Simulation summary

Within DFT (r2SCAN), monoclinic LuTaO4 (P2/c, no. 13) is found to have a computed VBM–CBM gap of 4.80 eV.